First-principles data

formula	system	method	remark	result
a-GaZnO (Ga:Zn = 1:2)	O atom (bonded to 1 Ga and 3 Zn; 3.80 Å from the defect) (the lower in shift of 2 such) at interstitial H (charge +1; as a hydroxyl; nearest metals Ga at 2.4 Å, Zn at 2.5 Å, Zn at 2.5 Å, Zn at 2.6 Å and Zn at 2.8 Å)	r2SCAN meta-GGA	not checked against measurements; a learned potential made the glass; includes a lasting rearrangement of the glass; without the cell's charged background, about 0.2 eV higher per unit of positive charge; with the core hole its sign may differ	initial-state ΔBE(O 1s) vs. the O mean in the defect-free film 0.64 eV; change in the atom's initial-state O 1s binding energy on introducing the defect 0.14 eV
the aqueous cleavage of the Ga-O bond of GaF2(H2O)-OGa(OH)2(H2O) (a cluster model of Ga2O3) by HF2⁻	3 further explicit waters, etchant at 1 mol/L, a path on which the metal first binds the new group	B3LYP-D4/C-PCM	this method missed its lab check; the metal has fewer neighbors than in many solids, so may react far more easily than its film; the metal may hold too few waters; ωB97M-V's barriers on metals are below measured ones; forms with a further bridge, which can be much lower, were left out	Gibbs free energy increase at 25 °C between the two points that define the ωB97M-V barrier 24.3 kJ/mol